Computed values

Calculations on the reaction O-H* + Ru(dmbd)(CO)3 → O-Ru(CO)3(dmbd·H)* (Ru(dmbd)(CO)3 = tricarbonyl(2,3-dimethylbutadiene)ruthenium) at a full inhibitor layer of bis(dimethylamino)dimethylsilane (bound by SiMe2(NMe2)2 + H* → SiC4H12N* + C2H7N; 2.1 per nm²) on amorphous SiO2 film surface with an areal OH density of 4.1/nm² (1.45 nm² supercell, gas pressure 10 Pa) with transition-state theory on optB88-vdW//r2SCAN+rVV10 (remark: not checked against measurements; one patch of a glass that a learned potential made; the product can fall back, so it assumes a further step that takes 1 s; the slab has a lower form; with estimated vibrations) yield a log10 of the site-normalised net rate (s⁻¹) at 150 °C, parallel reactions not considered of -24.9, a log10 of the site-normalised net rate (s⁻¹) at 250 °C, parallel reactions not considered of -20.9 and a log10 of the site-normalised net rate (s⁻¹) at 350 °C, parallel reactions not considered of -19.4.
Calculations on the reaction [C2H3O2]* + MoF6 → F* + [C2H3O2]MoF5 at a full inhibitor layer of acetic acid (bound by AcOH + NH2* → C2H3O2* + NH3; 4.3 per nm²), less one molecule per cell, on a-Si3N4 surface bearing 4.3 NH2 groups and 4.3 NH groups per nm² (1.16 nm² supercell, gas pressure 10 Pa) with transition-state theory on r2SCAN+rVV10 (remark: not checked against measurements; a higher saddle may lie on the way; an unconfirmed saddle; its edge-sharing tetrahedra may be unusually reactive; one patch of a glass that a learned potential made; the by-product is still bonded; the slab has a lower form; with estimated vibrations) yield a log10 of the site-normalised net rate (s⁻¹) at 250 °C, parallel reactions not considered of -5.6, a log10 of the site-normalised net rate (s⁻¹) at 400 °C, parallel reactions not considered of -4.4 and a log10 of the site-normalised net rate (s⁻¹) at 550 °C, parallel reactions not considered of -3.6.